Crystal	System	Method	Remark	Result
crystalline InGaZnO4 (R3m) containing 7.7×10²⁰ cm⁻³ of substitutional H on 1.56% of the O positions	crystal with Ga and Zn in separate layers, periodic array of neutral dopants, site beside 1 Ga and 3 Zn, at the undoped r2SCAN lattice, no spin-orbit coupling	TASK on r2SCAN geometries	not checked against measurements	band velocity at E_F normalised to the undoped value after correction for band folding by the dopant array 0.91; band-unfolding weight on the Fermi surface 94 %; hydrogen admixture in the band at the Fermi energy 0.3 %; pre-doping band weight on the replaced atom at E_F 0.7 %
tetragonal SnO2 (P42/mnm) with 4.17% of the Sn atoms replaced by Mo (1.1×10²¹ cm⁻³)	periodic charge-neutral doping, pristine r2SCAN lattice constants, SOC not included	HSE06 on r2SCAN geometries	not checked against measurements	conduction-band velocity normalised to the undoped value, after correction for supercell folding, at the energy to which one electron per dopant would fill the band 0.95; fraction of spectral weight remaining in the unfolded conduction band at the one-electron-per-dopant filling level 96 %; Mo contribution to the conduction band at the energy reached by filling it with one electron per dopant 0.6 %; host CB weight on the substitution site before doping (at E_F for one electron per dopant) 2.3 %
Ge:Sb (Fd-3m, [Sb] = 3.4×10²⁰ cm⁻³, 0.781% of Ge sites)	neutral dopants in a periodic supercell, undoped r2SCAN lattice parameters, without SOC, CBM taken at L	TASK on r2SCAN geometries	not checked against measurements	band velocity at E_F normalised to the undoped value after correction for band folding by the dopant array 1; band-unfolding weight on the Fermi surface 99 %; antimony admixture in the band at the Fermi energy 2.1 %; pre-doping band weight on the replaced atom at E_F 0.8 %
Si3Ge:Sn (P-4m2, [Sn] = 7.5×10²⁰ cm⁻³, 2.08% of Si sites)	ordered alloy, periodic array of neutral dopants, site beside 2 Si and 2 Ge, at the undoped r2SCAN lattice, site symmetry mm2, no spin-orbit coupling	LAK on r2SCAN geometries	not checked against measurements; another form is close in energy, and other methods may prefer it	conduction-band velocity normalised to the undoped value, after correction for supercell folding, at the energy to which one electron per dopant would fill the band 0.99; fraction of spectral weight remaining in the unfolded conduction band at the one-electron-per-dopant filling level 99 %; Sn contribution to the conduction band at the energy reached by filling it with one electron per dopant 2.0 %; host CB weight on the substitution site before doping (at E_F for one electron per dopant) 1.5 %